DFT results

H-terminated Si(100)-(2×1) (one H per dimer atom), band of the antisymmetric deformation of CH3 bonded to N (the higher in wavenumber of 2 such; one mode per cell) at the reacting site after the step Si-H* + Hf(NEtMe)4 → Si-NEtMe* + HfH(NEtMe)3, 1.2 nm² cell by DFT-PBEsol (remark: the product may have lower forms) => ν̃_harm 1434 cm⁻¹